* α-quartz SiO₂(10-10) with 7.6 vicinal silanols per nm², etch step (*O)SiF3 + HF(g) + NH3(g) → *OH + NH3(g) + SiF4(g) (HF breaking the last Si-O back bond, with NH3 as the proton's relay; once the site has reacted with 2 HF), 1.31 nm² surface cell: r2SCAN+rVV10 (remark: this method missed its lab check on barriers; a higher saddle may lie on the way; a proton is already shared or passed in the adsorbed state) activation energy E_a with respect to the adsorbed reactant state 1.38 eV